DFT results

Crystal & Case & Functional & Remark & Mean length of the stretching bonds [Å] \\
\hline
amorphous SiO₂ surface carrying 4.1 × 10¹⁴ OH/cm² & band of the symmetric Si-C stretch of CH3 bonded to Si (mixed with the symmetric Si-O stretch of O bonded to two Si; motion of the slab's own bonds; one mode per cell) at the reacting site after the step O-H* + SiMe3(OEt) → O-SiMe3* + EtOH, 1.5 nm² cell & PBEsol & one small patch, and a learned potential made the glass; the product may have lower forms & 1.861 \\